Computed values

* gaseous OsCl4⁻, quartet, anion of: osmium tetrachloride: ωB97X-D3(BJ) osmium–chlorine distance (centre to ligand) 2.288 Å, minimum Cl-Os-Cl angle 90 deg, largest Cl–Os–Cl bond angle 180 deg